We ran HSE06+D3(BJ) on an O vacancy near the interface of an amorphous HfO₂ layer on a WS₂ monolayer (4.2 Å into the amorphous HfO2 from interface 1, at a site bonded to 3 Hf) (remark: one site in one model; one charge is only metastable; this method missed its lab check; includes rebonding) and found that its vertical level above valence band of monolayer WS2 (charge 0 to +1) is 1.31 eV, its reorganisation energy released in charge state +1 after vertical charge transition from 0 is 0.97 eV and its mass-weighted displacement ΔQ between charge states +1 and 0 is 5.6 amu^½ Å.